DFT results

- Fe2Si (P-62m): TM volume 11.2 Å³/atom
- InTaP2O8 (C2/m): r2SCAN meta-GGA median optical transition energy 7.454 eV
- TaN (P-62m), +3% uniaxial strain along [1-100]: r2SCAN meta-GGA length of lattice vector a 5.314 Å, c 2.901 Å, density ρ 13.97 g/cc, average nearest-neighbour interatomic distance 2.089 Å, shortest bond length from Ta to its first coordination sphere 2.038 Å, longest Ta–neighbour distance in the first coordination sphere 2.188 Å [lab value: unstrained TaN (ε, hexagonal, P-62m): a = 5.191, c = 2.906 Å, density = 13800 kg/m³, or 13.8 g/cm³]
- V5W3Pd4 (I4mm), ordered I4mm structure with 33% unlike-atom pairs: r2SCAN meta-GGA volume 14.5 Å³/atom
- MoZn (I4/mmm), +2% biaxial strain parallel to (100): HSE06 hybrid DFT volume 15.3 Å³/atom
- Mg2ZrSnO6 (R3): rigid-ion Morse (force field) (remark: without LO-TO splitting) highest Γ-point phonon frequency 834 cm^-1
- In3Ga2AlP6 (Pm): rSCAN (remark: doubtful: it includes the strain energy of another functional's geometry) enthalpy of formation -0.48 eV atom⁻¹
- Co2InGe (Fm-3m): r2SCAN meta-GGA enthalpy of formation 0.17 eV atom⁻¹
- ZrTaCr2C4 (R-3m): PET-OMat-S (machine-learned potential) enthalpy of formation -0.25 eV atom⁻¹
- BaSr3SeTe3 (Amm2), -1% biaxial strain parallel to (010): HSE06 hybrid DFT (remark: doubtful) conduction-band effective mass 0.36 mₑ
- Hf2CN4 (P-3m1), +2% biaxial strain in the (0001) plane: GGA-PBEsol (remark: doubtful) hole eff. mass (directional harmonic avg.) 1.080 mₑ
- TaW2Sn (Ama2): SevenNet-0 (machine-learned potential) volume 17.5 Å³/atom
- PtTa2Te6 (C2/m), with the lattice vectors of PtV2Te6: HSE06+D3(BJ) average DOS within approximately ±0.2 eV of the Fermi level 0.330 states/eV per atom
- BiSbSe3 (P-1): GGA-PBEsol energy relative to the P21/m ordering -1.863 meV atom⁻¹
- B20 CoGe (P213), -2.4% biaxial strain parallel to (001): r2SCAN meta-GGA ΔE vs. the undeformed cell 13.37 meV atom⁻¹, average in-plane normal stress (+ tensile, − compressive) -7.655 GPa
- Zn2V2O7 (C2/c): PBE+U magnetization M 0.00 μB per atom